Task: estimate the r2SCAN result for an In atom (neighbours O at 2.12, 2.12, 2.12, 2.18, 2.28 and 2.62 Å; nearest metal Zn at 3.24 Å) in amorphous In-Zn oxide (In:Zn = 1:1) (defect-free, quenched sample 3) (remark: not checked against measurements; a learned potential made the glass).
Answer: initial-state In 1s binding-energy shift (relative to its element's mean in the defect-free film) 0.34 eV

Q: What does r2SCAN give for an In atom (bonded to 5 O; 3.20 Å from the defect) at interstitial H (charge +1; as a hydroxyl; nearest metals Zn at 2.6 Å, In at 2.6 Å, In at 2.6 Å, Zn at 3.0 Å and Ga at 3.0 Å) in amorphous oxide with a metal composition of In:Ga:Zn = 2:1:1 (remark: not checked against measurements; a learned potential made the glass; without the cell's charged background, about 0.2 eV higher per unit of positive charge; with the core hole its sign may differ)?
A: The initial-state In 1s binding-energy shift (relative to its element's mean in the defect-free film) is 0.43 eV and the initial-state In 1s binding-energy shift (relative to the same atom without the defect) is 0.14 eV.

Task: estimate the r2SCAN result for an In atom (bonded to 5 O and 1 H; to 5 O without the defect; 2.06 Å from the defect) at interstitial H (charge -1; as H on metal; nearest metals In at 1.9 Å, In at 2.1 Å, In at 2.8 Å, In at 2.8 Å and Zn at 2.9 Å) in amorphous InGaZnO₄ with a low mass density of 4.75 g cm⁻³ (remark: not checked against measurements; a learned potential made the glass; the structure isn't a minimum in HSE06; usually not the lowest form at this charge; without the cell's charged background, about 0.2 eV higher per unit of positive charge; with the core hole its sign may differ).
Answer: initial-state In 1s binding-energy shift (relative to its element's mean in the defect-free film) 0.06 eV and initial-state In 1s binding-energy shift (relative to the same atom without the defect) -0.24 eV

Task: estimate the r2SCAN result for an In atom (bonded to 5 O; 3.70 Å from the defect) at interstitial H (charge -1; as a hydroxyl; nearest metals In at 2.4 Å, In at 2.5 Å, In at 2.6 Å, In at 2.9 Å and In at 3.1 Å) in amorphous oxide with a metal composition of In:Ga:Zn = 10:1:1 (remark: not checked against measurements; a learned potential made the glass; it may ionize in a larger cell; metals trap two of the electrons, and in HSE06 such forms are almost never as stable as charge +1; without the cell's charged background, about 0.2 eV higher per unit of positive charge; with the core hole its sign may differ).
Answer: initial-state In 1s binding-energy shift (relative to its element's mean in the defect-free film) 0.11 eV and initial-state In 1s binding-energy shift (relative to the same atom without the defect) 0.02 eV